First-principles data

1. CuNiCaSi (P6₃mc): r2SCAN 300 K lattice-scattering resistivity in the basal plane 6.137 μΩ-cm, phonon-limited resistivity along the c axis at 300 K 72.01 μΩ-cm, electron-phonon interaction constant lambda 0.234, electron mean free path at 300 K 15.35 nm
2. Ti₂Hf (P-6m2): r2SCAN 300 K lattice-scattering resistivity in the basal plane 63.98 μΩ-cm, electron-phonon interaction constant lambda 0.575, electron mean free path at 300 K 2.689 nm
3. NiLaCa₂ (P4mm): r2SCAN 300 K lattice-scattering resistivity in the basal plane 36.13 μΩ-cm, phonon-limited resistivity along the c axis at 300 K 66.24 μΩ-cm, electron-phonon interaction constant lambda 0.338, electron mean free path at 300 K 5.996 nm
4. ZrAgGe2 (P4/nmm): r2SCAN 300 K lattice-scattering resistivity in the basal plane 25.60 μΩ-cm, phonon-limited resistivity along the c axis at 300 K 47.32 μΩ-cm, electron-phonon interaction constant lambda 0.510, electron mean free path at 300 K 5.729 nm
5. Al₂GaPd₂ (P-3m1): PBEsol 300 K lattice-scattering resistivity in the basal plane 6.676 μΩ-cm, phonon-limited resistivity along the c axis at 300 K 10.98 μΩ-cm, electron-phonon interaction constant lambda 0.227, electron mean free path at 300 K 19.55 nm
6. Ti₆BAs₂ (P-62m): r2SCAN (remark: doubtful) 300 K lattice-scattering resistivity in the basal plane 109.2 μΩ-cm, phonon-limited resistivity along the c axis at 300 K 18.57 μΩ-cm, electron-phonon interaction constant lambda 0.160, electron mean free path at 300 K 8.403 nm
7. AuPdCa₂P₂ (P-6m2): r2SCAN 300 K lattice-scattering resistivity in the basal plane 10.52 μΩ-cm, electron-phonon interaction constant lambda 0.259, electron mean free path at 300 K 18.30 nm
8. Sc2NiZn3 (R-3m): r2SCAN 300 K lattice-scattering resistivity in the basal plane 25.31 μΩ-cm, phonon-limited resistivity along the c axis at 300 K 25.23 μΩ-cm, electron-phonon interaction constant lambda 0.468, electron mean free path at 300 K 4.525 nm
9. YSr₂S₃ (P-3m1), keeping the Ca₂YS₃ lattice: r2SCAN 300 K lattice-scattering resistivity in the basal plane 18.78 μΩ-cm, phonon-limited resistivity along the c axis at 300 K 79.70 μΩ-cm, electron-phonon interaction constant lambda 0.219, electron mean free path at 300 K 11.49 nm
10. AlAg₂Sr (R3m), keeping the SrAg₂Zn lattice: r2SCAN 300 K lattice-scattering resistivity in the basal plane 12.66 μΩ-cm, phonon-limited resistivity along the c axis at 300 K 82.19 μΩ-cm, electron-phonon interaction constant lambda 0.467, electron mean free path at 300 K 7.534 nm
11. CuW₄ (I4/mmm): r2SCAN 300 K lattice-scattering resistivity in the basal plane 79.16 μΩ-cm, phonon-limited resistivity along the c axis at 300 K 64.98 μΩ-cm, electron-phonon interaction constant lambda 0.950, electron mean free path at 300 K 2.992 nm
12. AgAl₂BaGe (I4mm): r2SCAN 300 K lattice-scattering resistivity in the basal plane 16.00 μΩ-cm, phonon-limited resistivity along the c axis at 300 K 187.6 μΩ-cm, electron-phonon interaction constant lambda 0.300, electron mean free path at 300 K 11.79 nm
13. Cu₂MgBa (R-3m), keeping the BaMgAu₂ lattice: r2SCAN 300 K lattice-scattering resistivity in the basal plane 23.17 μΩ-cm, phonon-limited resistivity along the c axis at 300 K 51.58 μΩ-cm, electron-phonon interaction constant lambda 0.536, electron mean free path at 300 K 5.869 nm
14. Pd₃Mo (P6₃/mmc): r2SCAN 300 K lattice-scattering resistivity in the basal plane 13.66 μΩ-cm, phonon-limited resistivity along the c axis at 300 K 99.33 μΩ-cm, electron-phonon interaction constant lambda 0.370, electron mean free path at 300 K 6.091 nm
15. Ru₂YSrGe₂ (P4mm), keeping the SrCaRu₂Ge₂ lattice: r2SCAN 300 K lattice-scattering resistivity in the basal plane 90.32 μΩ-cm, phonon-limited resistivity along the c axis at 300 K 105.1 μΩ-cm, electron-phonon interaction constant lambda 0.399, electron mean free path at 300 K 2.762 nm
16. Sn₃NiSr (I4mm): PBEsol 300 K lattice-scattering resistivity in the basal plane 18.18 μΩ-cm, phonon-limited resistivity along the c axis at 300 K 25.04 μΩ-cm, electron-phonon interaction constant lambda 0.322, electron mean free path at 300 K 10.09 nm
17. TiTaGe (P-62m): r2SCAN (remark: doubtful) 300 K lattice-scattering resistivity in the basal plane 115.8 μΩ-cm, phonon-limited resistivity along the c axis at 300 K 186.3 μΩ-cm, electron-phonon interaction constant lambda 0.440, electron mean free path at 300 K 2.362 nm
18. Al₆TaTi (P4/mmm): r2SCAN 300 K lattice-scattering resistivity in the basal plane 14.79 μΩ-cm, phonon-limited resistivity along the c axis at 300 K 18.58 μΩ-cm, electron-phonon interaction constant lambda 0.120, electron mean free path at 300 K 17.84 nm
19. Zn₃Ta (P-6m2): r2SCAN 300 K lattice-scattering resistivity in the basal plane 20.90 μΩ-cm, phonon-limited resistivity along the c axis at 300 K 55.28 μΩ-cm, electron-phonon interaction constant lambda 0.928, electron mean free path at 300 K 5.296 nm
20. ZnMgSrSi₂ (I-4m2), keeping the SrAgZnSi₂ lattice: r2SCAN 300 K lattice-scattering resistivity in the basal plane 37.47 μΩ-cm, phonon-limited resistivity along the c axis at 300 K 36.45 μΩ-cm, electron-phonon interaction constant lambda 0.228, electron mean free path at 300 K 11.82 nm
21. VW (R-3m), 4 + 4 superlattice: PBEsol 300 K lattice-scattering resistivity in the basal plane 9.232 μΩ-cm, phonon-limited resistivity along the c axis at 300 K 8.629 μΩ-cm, electron-phonon interaction constant lambda 0.389, electron mean free path at 300 K 7.909 nm
22. NiCoLaB₂ (I-4m2): r2SCAN 300 K lattice-scattering resistivity in the basal plane 20.95 μΩ-cm, phonon-limited resistivity along the c axis at 300 K 11.51 μΩ-cm, electron-phonon interaction constant lambda 0.247, electron mean free path at 300 K 9.612 nm
23. CuIr₂Y₃ (P4/mmm): r2SCAN 300 K lattice-scattering resistivity in the basal plane 13.23 μΩ-cm, phonon-limited resistivity along the c axis at 300 K 18.43 μΩ-cm, electron mean free path at 300 K 10.52 nm
24. silver (Fm-3m), +0.8% [111] uniaxial strain: r2SCAN 300 K lattice-scattering resistivity in the basal plane 1.792 μΩ-cm, phonon-limited resistivity along the c axis at 300 K 1.833 μΩ-cm, electron-phonon interaction constant lambda 0.143, electron mean free path at 300 K 48.73 nm; vs experimental value: unstrained Ag (Fm-3m): resistivity = 1.6 μΩ cm (bulk), electron–phonon coupling constant = 0.13 (recommended thermodynamic lambda); unstrained Ag (fcc, Fm-3m): resistivity = 1.61 μΩ cm (298 K)
25. Nb₄W₂C₅Si (P3m1): r2SCAN 300 K lattice-scattering resistivity in the basal plane 53.38 μΩ-cm, phonon-limited resistivity along the c axis at 300 K 3511 μΩ-cm, electron-phonon interaction constant lambda 1.254, electron mean free path at 300 K 2.364 nm
26. Ag₃Pt₅ (R-3m): r2SCAN 300 K lattice-scattering resistivity in the basal plane 7.369 μΩ-cm, phonon-limited resistivity along the c axis at 300 K 9.657 μΩ-cm, electron-phonon interaction constant lambda 0.259, electron mean free path at 300 K 11.48 nm
27. HfNbCSn (P-6m2), on the lattice of VNbCSn: PBEsol 300 K lattice-scattering resistivity in the basal plane 21.76 μΩ-cm, phonon-limited resistivity along the c axis at 300 K 44.55 μΩ-cm, electron-phonon interaction constant lambda 0.608, electron mean free path at 300 K 5.779 nm
28. MgAl2Si2 (P-3m1): r2SCAN (remark: doubtful) 300 K lattice-scattering resistivity in the basal plane 81.99 μΩ-cm, phonon-limited resistivity along the c axis at 300 K 63.57 μΩ-cm, electron-phonon interaction constant lambda 0.271, electron mean free path at 300 K 10.36 nm
29. CuScY₂ (P4mm): r2SCAN (remark: doubtful) 300 K lattice-scattering resistivity in the basal plane 94.32 μΩ-cm, phonon-limited resistivity along the c axis at 300 K 306.4 μΩ-cm, electron-phonon interaction constant lambda 1.084, electron mean free path at 300 K 1.283 nm
30. Al₅PtTi (P4/mmm): r2SCAN 300 K lattice-scattering resistivity in the basal plane 20.96 μΩ-cm, phonon-limited resistivity along the c axis at 300 K 38.33 μΩ-cm, electron-phonon interaction constant lambda 0.414, electron mean free path at 300 K 6.646 nm
31. Al₂YGe₂ (P-3m1): r2SCAN 300 K lattice-scattering resistivity in the basal plane 12.73 μΩ-cm, phonon-limited resistivity along the c axis at 300 K 119.4 μΩ-cm, electron-phonon interaction constant lambda 0.324, electron mean free path at 300 K 9.917 nm
32. Y3RuNi2 (P4/mmm), on the lattice of Y3RuAu2: r2SCAN 300 K lattice-scattering resistivity in the basal plane 21.89 μΩ-cm, phonon-limited resistivity along the c axis at 300 K 10.99 μΩ-cm, electron-phonon interaction constant lambda 0.242, electron mean free path at 300 K 9.527 nm